Calculated properties

- kotoite-type Mg$_{3}$B$_{2}$O$_{6}$, In on the Mg site (site 2 of 2), 1 in 12: vdW-DF (remark: doubtful: it includes the strain energy of another functional's geometry) substitution energy 5.55 eV
- ordered Ga$_{0.5}$Al$_{0.5}$As$_{0.75}$Sb$_{0.25}$ in Pmm2, No. 25, Te on the Sb site, 1 in 4: GGA-PBE (remark: doubtful: it includes the strain energy of another functional's geometry) substitution energy 0.20 eV
- TiMoC$_{2}$ in R$\bar{3}$m, No. 166, N on the C site, 1 in 14: PET-OMat-S (machine-learned potential) substitution energy -1.19 eV
- Ti$_{2}$CO in R$\bar{3}$m, No. 166, P on the C site, 1 in 7: PET-MAD-S 1.6 (machine-learned potential) substitution energy 2.17 eV
- WGeSi in I4mm, Sb substituting for Ge, 1 in 9: r²SCAN substitution energy 1.65 eV
- ordered W$_{0.5}$Mo$_{0.5}$STe in P3m1, No. 156, Sb on the Te site (next to 3 Mo), 1 in 8: PBE+D3(BJ) substitution energy 0.90 eV
- FeSi-type cobalt monosilicide, Pt on the Co site, 1 in 16: LDA (remark: doubtful: it includes the strain energy of another functional's geometry) substitution energy 0.84 eV
- CoNiSn$_{4}$ in P4/mmm, No. 123, Fe on the Ni site, 1 in 4: GGA-PBEsol substitution energy 0.80 eV
- CoSi2 in I4/mmm, Sn substituting for Si, under -1.2% of biaxial strain in the (001) plane, 1 in 16: GGA-PBEsol (remark: doubtful: it includes the strain energy of another functional's geometry) substitution energy 2.02 eV
- lead(II) iodide, Tl on the Pb site in a sheet, 1 in 12: GGA-PBEsol substitution energy 1.12 eV
- VCo2Sn in Fm-3m, Al substituting for Sn, 1 in 8: GGA-PBE substitution energy -1.37 eV
- HfTaCN in P1, No. 1, Mo on the Hf site (site 2 of 3), 1 in 6: PET-OMat-S (machine-learned potential) substitution energy 2.03 eV
- ZnBi$_{2}$SnO$_{6}$ in R3, No. 146, As on the Bi site (site 2 of 2), 1 in 8: LDA (remark: doubtful: it includes the strain energy of another functional's geometry) substitution energy 0.69 eV
- ordered Ge$_{0.25}$Si$_{0.75}$ in Amm2, No. 38, As on the Ge site, under +0.75% of biaxial strain in the (11-20) plane, 1 in 8: PET-OMAD-S (machine-learned potential) substitution energy 0.30 eV
- VTi$_{3}$Si$_{4}$ in Pmmm, No. 47, Hf on the Ti site (site 3 of 3), 1 in 12: PET-MAD-S 1.6 (machine-learned potential) substitution energy 0.42 eV
- ordered Mo$_{0.5}$W$_{0.5}$O$_{3}$ in P4mm, No. 99, Ta on the W site, 1 in 4: r²SCAN (remark: doubtful: it includes the strain energy of another functional's geometry) substitution energy -0.67 eV
- sodium molybdate in I4$_{1}$/amd, No. 141, W on the Mo site, 1 in 4: r²SCAN (remark: doubtful) substitution energy -0.45 eV
- Ga$_{2}$AlAsSb$_{2}$ in Imm2, No. 44, Si on the Al site, 1 in 5: GGA-PBEsol substitution energy 1.47 eV
- SrBi$_{2}$O$_{6}$ in P$\bar{3}$1m, No. 162, N on the O site, 1 in 18: AM05 (remark: doubtful: it includes the strain energy of another functional's geometry) substitution energy 4.52 eV
- TiSnS4 in P2/m, Ga substituting for Sn, 1 in 4: r²SCAN+rVV10 (remark: doubtful: it includes the strain energy of another functional's geometry) substitution energy 0.30 eV
- potassium selenide in I4/mmm, No. 139, Cl on the Se site, under +1.5% of biaxial strain in the (001) plane, 1 in 8: GGA-PBEsol substitution energy -0.06 eV
- Pt$_{3}$Bi$_{2}$S$_{2}$ in I2$_{1}$3, No. 199, Br on the S site, 1 in 8: revPBE (remark: doubtful: it includes the strain energy of another functional's geometry) substitution energy 0.90 eV
- Si4GeSn3 in Cm, Bi substituting for Ge, 1 in 4: LDA (remark: doubtful: it includes the strain energy of another functional's geometry) substitution energy 1.00 eV
- ordered Ta$_{0.5}$Nb$_{0.5}$MoP$_{2}$ in Amm2, No. 38, W on the Mo site (site 1 of 2), 1 in 6: GGA-PBE (remark: doubtful: it relaxed to a cell whose proportions differ from the given one's by over 8%) substitution energy 0.40 eV
- WC-type NbN in P-6m2, C substituting for N, 1 in 18: MACE-MPA-0 (machine-learned potential) substitution energy 2.15 eV
- ordered Ta$_{0.5}$Nb$_{0.5}$Ru$_{3}$ in P4/mmm, No. 123, Ag on the Ru site (next to 8 Ru and 4 Ta), 1 in 24: PET-OMat-S (machine-learned potential) substitution energy 0.87 eV
- ordered ZnS$_{0.5}$Te$_{0.5}$ in R3m, No. 160, In on the Zn site (next to 3 S and 1 Te), 1 in 14: PET-OMat-S (machine-learned potential) substitution energy 0.74 eV
- IrAl$_{3}$ in Pm$\bar{3}$m, No. 221, Ni on the Ir site, 1 in 8: MACE-MPA-0 (machine-learned potential) substitution energy 0.91 eV
- MgCuO₂ in P2₁/m, silver substituting for copper (Ag(Cu)) (site 2 of 2), 1/8 substitution: r²SCAN substitution energy 1.12 eV
- Ga4ScAlN6 in Cm, S substituting for N (site 2 of 6), 1 in 18: MACE-MPA-0 (machine-learned potential) substitution energy 1.73 eV
- niobium phosphide in I4$_{1}$md, No. 109, Ti on the Nb site, 1 in 18: r²SCAN substitution energy -0.09 eV
- ordered CoGe$_{0.25}$Si$_{0.75}$ in R3, No. 146, In on the Ge site, 1 in 4: GGA-PBE substitution energy 1.58 eV